Simulation summary

According to optB88-vdW, ordered Cd₀.₅Hg₀.₅O (space group Pmmn) (remark: doubtful: the cell and its end members may not have kept one structure) has a ΔH_mix relative to HgO (Pnma) and CdO (Pnma) of 62.59 meV per atom.